DFT results

crystal	space group	system	functional	remark	theoretical VBM–CBM gap [eV]	measured
wurtzite BeO	-	-	PBE0-1/3	-	11.22	band gap = 10.5 eV
CsLiS2	Imm2	-	GAM	-	1.60	-
KSe	Immm, #71	-	HSE06 hybrid DFT	-	1.95	-
In5P2AsSb2	I-4m2	-	SCAN0	-	0.98	-
BaRaTe$_6$	P$\bar{4}$, #81	-	r2SCAN meta-GGA	-	1.16	-
MgZr$_3$O	Pm$\bar{3}$m, #221	-	HSE12	-	0.00	-
Pd$_3$Nb$_2$O$_8$	P$\bar{1}$, #2	same cell size and shape as Cu$_3$Nb$_2$O$_8$	HSE12s	doubtful	1.95	-
GeBi$_4$STe$_6$	P$\bar{3}$m1, #164	-	BEEF-vdW	-	0.54	-
Ga₂Mn₂YC	P4/mmm, No. 123	under uniaxial strain of -3% in the [100] direction	DFT (PBEsol)	-	0.00	-
AgLi$_2$PS$_4$	I$\bar{4}$2m, #121	[100]–[001] shear strain: +4.5%	optB86b-vdW	-	2.05	-
KCd$_2$BO$_3$BrCl	R3, #146	-	HSE06 hybrid DFT	-	4.06	-
TiNbSnC	P63mc	-	HSE06 hybrid DFT	-	0.00	-
Ca$_3$MgCu$_2$	P4/mmm, #123	biaxial ε$_∥$ = -0.5%, (100) plane	HSE06 hybrid DFT	-	0.00	-
Sn$_3$TeSe$_8$	R$\bar{3}$m, #166	[11$\bar{2}$0]–[0001] shear strain: +0.75%	HISS	-	0.38	-
Mo$_2$Ru$_3$Ni	P$\bar{6}$m2, #187	[11$\bar{2}$0]–[1$\bar{1}$00] shear strain: +6.75%	DFT-LDA	-	0.00	-
Ru$_2$RhNi	P2/m, #10	-	r2SCAN meta-GGA	-	0.00	-